{"formula": "*SiBrI → *SiI + *Br on C54-TiSi2(111) (Si-terminated)", "xc": "r²SCAN+rVV10//rev-vdW-DF2", "remark": "not checked against measurements", "reaction energy at infinite separation of the adsorbed species [eV]": 0.01}
{"formula": "alpha-AlF3(11-20)", "case": "reaction Al* + 3 F* + HCl(g) → Al vacancy + AlF2Cl(g) + HF(g) at a top Al atom (originally bonded to 5 F), surface area of 1.39 nm² per cell", "xc": "RPBE//r²SCAN+rVV10", "remark": "r2SCAN+rVV10 missed its lab check on which materials etch", "overall energy of reaction per atom etched [eV]": 2.43}
{"formula": "a free-standing (010) film of 6 cation layers cut from polar orthorhombic (Pca21) Hf0.5Zr0.5O2", "case": "polar axis c, Hf and Zr in alternate planes, with 4 H2O taken up on each face per 27 Å² cell", "xc": "r²SCAN+rVV10", "remark": "not checked against measurements", "Δd_1,2/d_bulk (cation layers counted from the surface, average of both surfaces) [%]": -0.9, "Δd_2,3/d_bulk (cation layers counted from the surface, average of both surfaces) [%]": 0.1, "Δd_3,4/d_bulk (cation layers counted from the surface, average of both surfaces) [%]": -0.1}
{"formula": "amorphous In-Ga-Zn-O (In:Ga:Zn = 4:2:3)", "case": "In atom (bonded to 6 O; 3.75 Å from the defect) at interstitial H (charge -1; as a hydroxyl; nearest metals Ga at 2.4 Å, Zn at 2.6 Å, Zn at 2.8 Å, In at 2.9 Å and Ga at 3.0 Å)", "xc": "LAK on r²SCAN geometries", "remark": "such values missed their lab check, which had only other elements; a learned potential made the glass; metals trap two of the electrons, and in HSE06 such forms are almost never as stable as charge +1", "¹¹⁵In quadrupolar coupling constant C_Q [MHz]": 150}